r2SCAN + SOC predicts that hole transport in YInS$_{3}$ (space group P2$_{1}$/m, No. 11) has a Seebeck coefficient at 300 K (doping 1e+18 per cm³) of 591 μV/K, a Seebeck coefficient at 300 K (doping 1e+19 per cm³) of 394 μV/K, a Seebeck coefficient at 300 K (doping 1e+20 per cm³) of 208 μV/K and a Seebeck coefficient at 300 K (doping 1e+21 per cm³) of 59 μV/K.